Calculated properties

formula, space group, system, method, remark, result
C4H6CuN8, P21/c, -, HSE06, -, theoretical minimum direct band gap 4.03 eV
SrMg2Ag2, I4/mmm, -, r²SCAN, -, interband imaginary permittivity ε″ at 3 eV 2.1; interband imaginary permittivity ε″ at 5 eV 2.7
LaMgIr, Pnma, -, r²SCAN, -, average Bader volume of La 22.4 Å3; average Bader volume of Mg 7.1 Å3; average Bader volume of Ir 37.6 Å3
orthorhombic TiPt2Au, No. 59, -, r²SCAN, -, mean Bader charge on titanium atoms 1.67 e; mean Bader charge on platinum atoms -0.63 e; mean Bader charge on gold atoms -0.41 e
orthorhombic Y2Ni5Ga4, No. 69, -, r²SCAN, -, average Bader volume of Y 15.8 Å3; average Bader volume of Ni 15.8 Å3; average Bader volume of Ga 15.6 Å3
Sr4CdF10, I4/m, -, r²SCAN, -, E(VB) − E(VB−1) 0.00 eV
La12Fe6Ge, Im-3, -, r²SCAN, -, mean Bader charge on lanthanum atoms 0.77 e; mean Bader charge on iron atoms -1.21 e; mean Bader charge on germanium atoms -1.93 e
triclinic Li6Pu2O7, No. 2, -, r²SCAN, -, VB1–VB2 splitting in the spin channel of the VBM 0.06 eV
monoclinic ZrF4, No. 15, -, r²SCAN, -, Zr 4d orbital occupancy per atom 1.4; occupied Zr 4d band center relative to the valence band maximum -3.42 eV; F 2p orbital occupancy per atom 5.5; occupied F 2p band center relative to the valence band maximum -1.92 eV
hexagonal TiTaGaC, No. 186, -, r²SCAN, -, unscreened Drude plasma energy 3.69 eV; lowest plasmon energy 19.40 eV; total solar absorptance of an opaque surface 48 %; luminous transmittance T_lum for a 10 nm thin film 26 %; width of the energy range where the principal components of Re ε differ in sign 0.00 eV; avg. Im ε_inter for λ from 800 to 2500 nm 27
orthorhombic Sc5Sb2As2, No. 64, -, r²SCAN, -, formation enthalpy -1.21 eV/atom
monoclinic SrZnUO5, No. 15, -, r²SCAN, -, Zn 3d orbital occupancy per atom 9.9; occupied Zn 3d band center relative to the valence band maximum -4.60 eV; U 6d orbital occupancy per atom 1.7; occupied U 6d band center relative to the valence band maximum -3.43 eV; U 5f orbital occupancy per atom 2.4; occupied U 5f band center relative to the valence band maximum -2.02 eV
K2Cu2NpS4, C2/m, 237Np Mössbauer spectrum, r²SCAN, -, Np IS vs. NpAl2 1 mm/s
trigonal Gd2CuGa3, No. 156, -, r²SCAN, -, Ga 4s orbital occupancy per atom 1.1; centroid of the occupied Ga 4s PDOS (EF = 0) -6.73 eV; Ga 4p orbital occupancy per atom 2.3; centroid of the occupied Ga 4p PDOS (EF = 0) -2.57 eV
Y4GeBiSe2, P2/m, -, r²SCAN+rVV10, "metallic, and in good metals electrons carry most of the heat", B/G 1.56; longitudinal sound velocity vL 4.59 km/s; speed of sound (transverse waves) 2.70 km/s; mean sound speed 2.99 km/s; characteristic Debye temperature Θ 300 K; lower limit of lattice thermal conductivity 0.63 W/mK
tetragonal HfPd7P2, No. 139, -, r²SCAN, "metallic, and in good metals electrons carry most of the heat", B/G 3.03; longitudinal sound velocity vL 4.96 km/s; speed of sound (transverse waves) 2.38 km/s; mean sound speed 2.67 km/s; characteristic Debye temperature Θ 319 K; lower limit of lattice thermal conductivity 0.87 W/mK
tetragonal Hf2GeSb3, No. 115, -, r²SCAN, -, theoretical SOC-corrected band gap 0.00 eV
tetragonal SmCrO4, No. 98, -, r²SCAN+U, -, elastic modulus c11 228 GPa; elastic modulus c12 50.9 GPa; elastic modulus c13 87.0 GPa; elastic modulus c33 316 GPa; elastic modulus c44 45.2 GPa; elastic modulus c66 11.9 GPa
monoclinic ilvaite CaFe3Si2O8(OH), -, -, r²SCAN+U, -, Fe 3d orbital occupancy per atom 6.0; occupied Fe 3d band center relative to the valence band maximum -4.55 eV; H 1s orbital occupancy per atom 0.3; occupied H 1s band center relative to the valence band maximum -7.76 eV; Si 3p orbital occupancy per atom 0.9; occupied Si 3p band center relative to the valence band maximum -6.09 eV
Sr2PtAg, P4/mmm, -, r²SCAN, -, 4d-projected local density of states at the Fermi level per eV per strontium atom 0.64; 5d-projected local density of states at the Fermi level per eV per platinum atom 0.10; 4d-projected local density of states at the Fermi level per eV per silver atom 0.020
monoclinic K3BiPu2Te6, No. 12, -, r²SCAN+rVV10, -, formation enthalpy -1.21 eV/atom
orthorhombic Bi2CuMnS5, No. 36, -, r²SCAN, -, average Bader volume of Bi 23.6 Å3; average Bader volume of Cu 13.0 Å3; average Bader volume of Mn 10.6 Å3; average Bader volume of S 25.5 Å3
orthorhombic Rh5Al2As, No. 55, -, r²SCAN, -, "abs. cross section per particle volume (small sphere in water, 400–700 nm) 13 μm²/μm³; abs. cross section per particle volume (small sphere in water, 700–1350 nm) 4.0 μm²/μm³"
orthorhombic HfZrZn2In, No. 38, -, r²SCAN, -, In 5s orbital occupancy per atom 1.1; centroid of the occupied In 5s PDOS (EF = 0) -6.18 eV; In 5p orbital occupancy per atom 2.7; centroid of the occupied In 5p PDOS (EF = 0) -2.72 eV
hexagonal Mg2RhGa3, No. 194, -, r²SCAN, -, interband imaginary permittivity ε″ at 3 eV 17; interband imaginary permittivity ε″ at 5 eV 9.6
triclinic La2RhRuO8, No. 2, -, r²SCAN, -, theoretical minimum direct band gap 0.20 eV
cubic La3CSb, No. 221, -, r²SCAN+rVV10, -, DOS(EF) (with SOC) 0.71 per eV per atom
tetragonal La4ScAg, No. 123, -, r²SCAN, -, Ag 4d orbital occupancy per atom 9.7; centroid of the occupied Ag 4d PDOS (EF = 0) -5.04 eV
rhombohedral In2Ti6Si2O(PO4)12, No. 148, -, r²SCAN, -, energy above hull (E_hull) 0.0 meV per atom; E_coh 5.81 eV/atom; ρ 3.08 g/cm^3
monoclinic NbRhTe2, No. 14, -, r²SCAN+rVV10, -, formation enthalpy -0.51 eV/atom
triclinic RbCON4H, No. 2, -, r²SCAN, -, electron mass in a direction 9° away from the perpendicular to the b–c plane 2.6 m0; effective electron mass along a direction 2° from [010] 3.1 m0; electron m* at 11° relative to the a–b plane normal 18 m0
tetragonal Y3MgPd2, No. 123, -, r²SCAN, -, width of the energy range where the principal components of Re ε differ in sign 0.00 eV; avg. Im ε_inter for λ from 800 to 2500 nm 26